Crystal; Case; Functional; Remark; Result
Si dangling bond (backed by two Ge and one O) with added CH3 near the interface of HfO2/SiO2 on Si0.75Ge0.25(001) strained to Si; 0.4 Å into the Si0.75Ge0.25 from interface 4, the lower (001) face of Si0.75Ge0.25 against SiO2; r²SCAN; "one site in one model; the site was built around H, so may be tight; a lower structure may be missing; not checked against measurements"; "passivation reaction energy (negative if exothermic) exchanging atoms with graphite and H2 molecules (Fermi level at mid-gap of Si0.75Ge0.25) -2.33 eV; passivation reaction energy (negative if exothermic) from CH4, releasing 1/2 H2 (Fermi level at mid-gap of Si0.75Ge0.25) -1.09 eV"
Si dangling bond (backed by three O) with added CH3 near the interface of SiO2 on Si(001); 3.1 Å into the amorphous SiO2 from interface 1; HSE; "one site in one model; the site was built around H, so may be tight; a lower structure may be missing; not checked against measurements"; "passivation reaction energy (negative if exothermic) exchanging atoms with graphite and H2 molecules (Fermi level at mid-gap of Si) -3.10 eV; energy change on passivation by CH4, giving off 1/2 H2, with the Fermi level at the centre of the silicon band gap (negative if energy is released) -1.73 eV"